Stillinger-Weber (force field) predicts that Hg5Se4Te (space group R3m, rhombohedral) ((0001) plane strained biaxially by +3%, remaining dimensions unchanged) has a ΔE vs. the undeformed cell of 17.46 meV per atom and a mean in-plane stress (negative in compression) of 3.047 GPa.